Calculated properties

Q: What does r²SCAN ΔSCF give for a Ga atom (neighbours O at 1.85, 1.87, 1.90 and 1.95 Å; nearest metal Ga at 2.85 Å; 2.15 Å from the defect) at an O vacancy (charge +2; the missing O was bonded to 3 Ga; nearest metals Ga at 2.1 Å, Ga at 2.1 Å, Ga at 2.2 Å, Ga at 3.1 Å and Ga at 3.1 Å) in amorphous Ga2O3 (remark: not checked against measurements; a learned potential made the glass; without the cell's charged background, about 0.2 eV higher per unit of positive charge)?
A: The Ga 2p core-level binding energy shift relative to the Ga average in the defect-free film is 0.70 eV.

Q: What does r²SCAN give for the point defect Br_{i} in WC in P-6m2 (minimum-energy configuration, Br_C plus kicked-out C, Br coordination 6 W + 9 C, off-lattice host C, μ_Br from HBr (reactant) and H2 (product)) (remark: not checked against measurements; the small cell strains the interstitial, raising its energy)?
A: The solution energy without ZPE correction is 11.38 eV and the ZPE-corrected solution energy is 11.41 eV.

Task: estimate the HISS result for interstitial F in amorphous InGaZnO4 of low density (4.75 g/cm³) (mean over sites) (remark: a learned potential made the glass; not checked against measurements; a lower hop is often missed; one hop doesn't show how mobile it is).
Answer: minimum single-hop activation energy for F migration, q = -1 0.88 eV

Task: estimate the rev-vdW-DF2 result for the reaction CH4* → CH3* + H* on Ru/Si-terminated CsCl-type RuSi(110) precovered with 8.2 CH3 per nm² (0.97 nm² cell) (remark: this method missed its lab check on clean surfaces' barriers; the surface itself rearranges; the layer rearranges into a higher form than its reference, and a lower one may exist; the barrier may be too high, as the path starts above the reactants' lowest state).
Answer: transition-state energy relative to the separately adsorbed products 0.44 eV

Q: What does r²SCAN give for migration of the antimony interstitial in Ta4N3 in I4/mmm (rock-salt (B1) derivative with ordered vacancies)?
A: The QTAIM charge of Sb in the ground-state configuration is -0.79 e, the Sb magnetic moment in the lowest-energy configuration is 0 Bohr magnetons, the relaxation volume in the lowest-energy state is 22.6 Å^3, the shortest Sb-Ta distance in the lowest-energy state is 2.51 Å and the shortest Sb-N distance in the lowest-energy state is 3.06 Å.

Q: What does rev-vdW-DF2 give for W(100) with one W atom 3.1 Å below the surface replaced by H (H at the vacancy edge, cost of creating the vacancy included) (remark: this method missed its lab check on pure metals)?
A: The E_f(H_W) with μ_H = ½ E(H2, g) and μ_W from bulk W is 2.90 eV and the solute segregation energy (zero at the corresponding site 4.6 Å deep, negative where this site is more stable) is -0.49 eV.

Q: What does rev-vdW-DF2 give for Si2Cl6/CoSi2(111) (Si termination, PF3 precoverage 1.8 nm⁻²) (surface cell area 1.12 nm²)?
A: The net Bader charge of the adsorbate is -0.03 e, the adsorption-induced work function change is -0.15 eV and the highest adsorbate normal-mode frequency (harmonic approximation) is 589 cm-1.

Task: estimate the r²SCAN result for a nearest-neighbor V_{P}–N_{P} pair in GaP (defect charge of -1).
Answer: Bader charge on a single P atom at 3.1 Å from the defect centre -0.80 e, average partial charge from Bader analysis of 2 phosphorus atoms 3.3 Å away from the defect center -0.81 e, Bader charge on a single Ga atom at 3.8 Å from the defect centre 0.98 e, Bader charge on a single Ga atom at 3.9 Å from the defect centre 0.55 e, Bader charge on a single Ga atom at 4.1 Å from the defect centre 0.78 e and Bader charge on a single P atom at 4.2 Å from the defect centre -0.82 e

Task: estimate the r²SCAN+rVV10 with HSE06 band edges result for the point defect C_{Mg} in ordered Mg0.5Zn0.5Se in P-4m2 (ordered alloy).
Answer: E_ZPL (electron capture, initial charge +1) 1.55 eV and Franck–Condon relaxation energy on electron trapping by the +1 charge state 1.12 eV

Task: estimate the r²SCAN with HSE06 band edges result for the point defect Sc_{Ti} in tetragonal perovskite BaTiO3 (under the most favourable growth conditions for the dopant, Δμ_Sc = -8.01 eV and Δμ_Ti = -8.53 eV relative to the elemental phases) (remark: the perfect host is probably unstable at 0 K; not checked against measurements).
Answer: formation energy at the VBM for charge state +1 1.12 eV, formation energy at the VBM for charge state -1 1.48 eV and ΔHf (EF = E_VBM + Eg/2) -0.18 eV

Q: What does r²SCAN+rVV10 give for the etch step *ZnCl + HCl(g) → *ZnCl-Cl + H (on 1 S) (HCl splitting its H-Cl bond; once the site has reacted with 1 HCl) on zinc-blende-structure ZnS(110), clean (1.22 nm² surface cell) (remark: not checked against measurements; a barrierless path may exist; a higher saddle may lie on the way; the saddle covers only a later part of the step)?
A: The energy barrier from the adsorbed state is 0.38 eV and the energy of the TS referenced to the separated reactants is -0.30 eV.

Task: estimate the r²SCAN+rVV10 result for interstitial Au in Mg3CdTe4 in P-43m (an ordered alloy).
Answer: QTAIM charge of the Au atom with the defect in the +1 charge state -0.56 e and QTAIM charge of the Au atom with the defect in the -1 charge state -1.09 e

Q: What does PBEsol ΔSCF on r²SCAN+rVV10 geometries give for an N atom (in C10H29N5Ta; bonded to 2 C and Ta; N-C 1.45 to 1.46 Å, N-Ta 2.06 Å; one of 2 alike) of reacted Ta(NMe2)5 (split into C8H23N4Ta (on N and Si), H (on N) and C2H6N (on Si)) on β-Si3N4 (0001) surface without adsorbates (coverage = 0.67/nm2) (remark: not checked against measurements; the surface is metastable, as it has a lower form; other products may be lower)?
A: The N 1s core-level shift vs. N bonded to 2 C and Ta in gas-phase Ta(NMe2)5, averaged over 5 such atoms is 1.08 eV.

Task: estimate the ωB97M-V/SMD//B3LYP-D4 with no outer waters result for [Ru(C2H5O7P2)(OH)(H2O)2] (solvent: water) (octahedral, triplet, ligand bound by 1 alcohol O and 2 phosphoryl O, protonated at phosphoryl O ×2; ligand, in any protonation state: 1-hydroxyethane-1,1-diphosphonate).
Answer: IAO charge on Ru 1.62 e, q_IAO(1-hydroxyethane-1,1-diphosphonate) -1.66 e, mean IAO partial charge on the H₂O ligands 0.21 e, IAO charge on the hydroxide ligand -0.39 e, most positive IAO partial charge among the hydrogen atoms 0.451 e and spin population on Ru 1.54

Task: estimate the rev-vdW-DF2 result for an ordered monolayer of the phosphonic acid C12H27O3P (R-PO(OH)2 → RPO3* + H2, R = dodecyl) on bare NiAl(110) (3.46 molecules per nm², 2 per cell) (remark: this kind of calculation missed its lab check; the molecules pull a cation off the surface, and may etch it).
Answer: height of the monolayer's topmost atom above that of the uncoated surface, excluding hydrogen atoms 12.1 Å

Q: What does r²SCAN+rVV10 give for the ligand transfer F* + AlCl3 → Cl* + AlFCl2, which hands Cl to a top La atom (originally bonded to 9 F) on LaF3(0001) (1.33 nm² surface cell) (remark: not checked against measurements)?
A: The adsorption energy E_ads prior to reaction, with negative values for exothermic adsorption is -2.32 eV, the overall reaction energy, separated reactants to separated products is -0.39 eV, the reaction energy from the separated reactants to the adsorbed products, before desorption is -2.88 eV and the desorption energy (E_des) of the gas-phase product is 2.49 eV.

Q: What does DD-PBE0 on HSE06 geometries give for the point defect Co_{La} in A-La2O3 (charge -1, spin 3/2, about C3v symmetry, nucleus: Co with 4 O at 2.00 to 2.08 Å, part of the defect and with the most spin)?
A: The net spin within the atom's Voronoi cell is 2.717 electrons.

Task: estimate the r²SCAN result for Cl on S's site next to N on S's site in 2H-MoS2 in P63/mmc (2H polytype, at the measured lattice, charge 0, C3v symmetry).
Answer: mean separation of the defect's nitrogen atom from 3 neighbouring molybdenum atoms 1.992 Å and total spin moment m_spin 0 Bohr magnetons

Q: What does r²SCAN-D4/SMD//B3LYP-D4 give for the aqueous oxidation of the Ga-P bond of Ga(OH)2(H2O)-PH2 (a cluster model of GaP) by H2O2 (no further explicit waters, etchant at 1 mol/L, an alternative to the lowest path found, multistep oxidation) (remark: this method missed its lab check; the metal has fewer neighbors than in many solids, so may react far more easily than its film; the metal may hold too few waters; ωB97M-V's barriers on metals are below measured ones)?
A: The Gibbs free energy barrier at 25 °C (largest rise from the reactants or any preceding minimum) is 69.3 kJ/mol.

Q: What does transition-state theory with Eckart tunneling on CCSD(T)//ωB97X-D3(BJ) give for the gas-phase oxidative addition Ru(CH2CHCHCH2)(CO)2 + CH4 → RuH(CH2CHCHCH2)(CH3)(CO)2 (remark: the same calculation in ωB97M-V missed its lab check on rates; may be far slower at low pressure; its basis overbinds saddles with such heavy atoms, so the barrier is probably too low)?
A: The log10 of the high-pressure-limit rate constant (cm³ molecule⁻¹ s⁻¹) at 100 °C is -20.7, the log10 of the high-pressure-limit rate constant (cm³ molecule⁻¹ s⁻¹) at 200 °C is -19.1, the log10 of the high-pressure-limit rate constant (cm³ molecule⁻¹ s⁻¹) at 300 °C is -18.1 and the log10 of the high-pressure-limit rate constant (cm³ molecule⁻¹ s⁻¹) at 400 °C is -17.3.

Task: estimate the ωB97X-D3(BJ) result for gaseous MoCl4(thf)2⁻ (quartet, anion of: tetrachlorobis(tetrahydrofuran)molybdenum).
Answer: Hirshfeld charge of the molybdenum atom 0.43 e, q_Hirshfeld per Cl atom -0.40 e, Hirshfeld charge on each tetrahydrofuran ligand 0.09 e, Hirshfeld spin density on Mo 2.49, Hirshfeld atomic spin population of each Cl 0.09 and Hirshfeld spin population on each tetrahydrofuran ligand 0.07

Task: estimate the r²SCAN result for an O atom (bonded to 3 In and 1 Ga; 2.61 Å from the defect) at an O vacancy holding one H (charge -1; as H on metal; the missing O was bonded to 1 In and 2 Ga; nearest metals Ga at 1.7 Å, Ga at 1.9 Å, In at 1.9 Å, In at 3.2 Å and In at 3.3 Å) in amorphous In-Ga-O with In:Ga = 2:1 (remark: not checked against measurements; a learned potential made the glass; it may ionize in a larger cell; metals trap two of the electrons, and in HSE06 such forms are almost never as stable as charge +1; without the cell's charged background, about 0.2 eV higher per unit of positive charge; with the core hole its sign may differ).
Answer: O 1s binding energy shift without final-state effects, relative to the O average in the defect-free film -0.05 eV and O 1s BE shift (initial state only, same atom, defective minus pristine) -0.06 eV

Task: estimate the DD-PBE0 on HSE06 geometries result for Sc on Al's site next to a vacancy of N in wurtzite AlN in P63mc (charge 0, spin 1/2, about Cs symmetry, nucleus: Al with 3 N at 1.88 to 1.90 Å, 2.93 Å from the atom with the most spin).
Answer: quadrupole coupling constant CQ(²⁷Al) 10.7 MHz and net spin within the atom's Voronoi cell 0.043 electrons

Q: What does rev-vdW-DF2 with HSE06 band edges give for the point defect Cl_{P} in ordered Ga0.25Al0.75P in P-43m (atomically ordered alloy, each species in equilibrium with its pure elemental phase) (remark: not checked against measurements)?
A: The ΔHf (EF = E_VBM + Eg/2) is 0.64 eV and the q minimizing the formation energy E_f(q) at EF = Eg/2 above the VBM is 2 e.

Task: estimate the rev-vdW-DF2 result for NO on Cp-precovered Ru(0001) (1.9 Cp/nm²) (surface cell area 1.59 nm²).
Answer: net Bader charge of the adsorbate -0.78 e, adsorption-induced work function change 0.21 eV and highest adsorbate normal-mode frequency (harmonic approximation) 1326 cm-1

Q: What does ωB97M-V/SMD//B3LYP-D4 give for the third transition state in the aqueous cleavage of the Sn-O bond of Sn(OH)3-OSn(OH)3 (a cluster model of SnO2) by H3PO4 (1 further explicit water, etchant at 1 mol/L, a path on which the metal first binds the new group; at this point: Sn-O breaks)?
A: The Wiberg bond index (WBI) for the Sn-O bond to the departing group is 0.04, the IAO-derived charge of the tin center is 2.04 e and the leaving-oxygen IAO charge is -0.89 e.

Q: What does HSE give for a nearest-neighbor Nb_{Zr}–Mg_{Zr} pair in monoclinic ZrO2 in P21/c (charge -2, spin 1/2, about C1 symmetry, nucleus: O with 1 Nb at 2.01 Å and 2 Zr at 2.09 to 2.14 Å, 2.01 Å from the atom with the most spin)?
A: The ¹⁷O hyperfine coupling (Axx + Ayy + Azz)/3 is 3.74 MHz, the electron–nuclear dipolar coupling constant T for ¹⁷O (A∥ = A_iso + 2T) is -3.35 MHz, the net spin within the atom's Voronoi cell is 0.027 electrons and the PAW-sphere p spin population of the atom is 0.001 electrons.

Task: estimate the DD-RSH-CAM result for interstitial Au in Aurivillius-phase SrBi2Ta2O9 in Cmc21.
Answer: Au–O nearest-neighbour bond length for charge +5 1.96 Å, Au–O nearest-neighbour bond length for charge +3 1.95 Å, Au–O nearest-neighbour bond length for charge +1 1.98 Å and Au–O nearest-neighbour bond length for charge -1 2.64 Å

Task: estimate the optB86b-vdW result for bilayer GaSe-type Ga2SSe, AbbA CbbC stacking, top layer flipped relative to the bottom one so that Se faces Se, top layer Se-Ga-Ga-S from the bottom (anion positions in capital letters, lowest atomic plane first) (remark: not checked against measurements; sensitive to the choice of valence shells).
Answer: relative energy with respect to AbbA BaaB stacking 2.29 meV per unit cell and interlayer spacing d (between the facing atomic planes) 3.243 Å

Q: What does TASK give for an O vacancy close to the o-Hf0.5Zr0.5O2(100)/a-SiO2 heterointerface (at a depth of 0.6 Å in amorphous SiO2 from interface 1) (remark: one site in one model; shallow levels aren't counted; includes a wider rearrangement of the stack)?
A: The stable charge q for EF at the VBM of orthorhombic Hf0.5Zr0.5O2 is 2 e.

Task: estimate the ωB97M-V//r²SCAN+rVV10 result for the reaction H2O(g) → OH* + H* (dissociative adsorption; OH goes to the In atom and H to the N atom) at two bonded surface atoms (bare In and bare N) on clean InN(11-20) (1.40 nm² cell) (remark: not checked against measurements).
Answer: E_ads of the unreacted molecule (negative = bound) -1.40 eV and ΔE_rxn from the separated reactants to the product -1.68 eV

Q: What does PBE0-D3(BJ) on r²SCAN+rVV10 geometries give for the reaction In-O + H2S → In-SH + H-O of one molecule with one In-O bond in amorphous In2O3 (at one 2.14 Å bond picked as typical, with the attacked In bonded to 6 O, and the leaving O to 3 In at angles of 100° and 118° to the bond) (remark: a learned potential made the glass; the molecule falls apart with no barrier; the attacked bond doesn't fully break)?
A: The computed Γ-point band gap of the product supercell is 2.38 eV.